DFT results

r2SCAN+U gives Mo4NaO12 (I-42m) a shear modulus μ of 62.4 GPa and a Young's modulus of 145 GPa.
r2SCAN predicts that Sn3Co8Ti3Hf2 (Pm-3m) has a shear modulus μ of 91 GPa and a Young's modulus of 230 GPa.
r2SCAN+U predicts that MnCoNd2O6 (P2_1/c) has a shear modulus μ of 78 GPa and a Young's modulus of 204 GPa.
r2SCAN+rVV10 gives PO2 (Cm) a shear modulus μ of 23.1 GPa and a Young's modulus of 60.2 GPa.